Simulation summary

AuK₂Sb in Cmcm, #63 / r2SCAN+rVV10 (remark: without LO-TO splitting) / highest zone-center phonon frequency: 183 cm-1
lead pyrotantalate in Ima2, #46 / DFT-HSE06 (remark: without LO-TO splitting) / highest zone-center phonon frequency: 890 cm-1
chalcopyrite BeCN₂ / DFT-r2SCAN (remark: without LO-TO splitting) / highest zone-center phonon frequency: 1109 cm-1
BaF₆Li₂Sr in Fm3̄m, #225 / DFT-r2SCAN (remark: without LO-TO splitting) / highest zone-center phonon frequency: 464 cm-1
glaserite-type K₃O₈ScV₂ / DFT-r2SCAN (remark: without LO-TO splitting) / highest zone-center phonon frequency: 969 cm-1
ClCsF₄ in Cmmm, #65 / DFT-HSE06 (remark: without LO-TO splitting) / highest zone-center phonon frequency: 546 cm-1
sodium orthophosphate in Cmcm, #63 / r2SCAN+rVV10 (remark: without LO-TO splitting) / highest zone-center phonon frequency: 1045 cm-1
AgPO3 in P21/c / r2SCAN+rVV10 (remark: without LO-TO splitting) / highest zone-center phonon frequency: 1240 cm-1
O₂₁Sc₁₆ in P1̄, #2 / DFT-r2SCAN (remark: without LO-TO splitting) / highest zone-center phonon frequency: 671 cm-1
germanium(II) sulfide in P6₃mc, #186 / DFT-r2SCAN (remark: without LO-TO splitting) / highest zone-center phonon frequency: 391 cm-1
F₂MoO₆Zr₂ in Cmm2, #35 / r2SCAN+rVV10 (remark: without LO-TO splitting) / highest zone-center phonon frequency: 910 cm-1
F₆Pb₂Sn in P2/c, #13 / DFT-r2SCAN (remark: without LO-TO splitting) / highest zone-center phonon frequency: 440 cm-1